First-principles data

compound	space group	functional	B/G	longitudinal speed of sound [km s⁻¹]	speed of sound (transverse waves) [km s⁻¹]	average acoustic velocity [km s⁻¹]	Debye temperature θD [K]	glass limit of κ_lat [W/mK]
Bi2Mo3O10(TeO3)2	C2/c	r²SCAN	1.49	3.92	2.34	2.59	320	0.83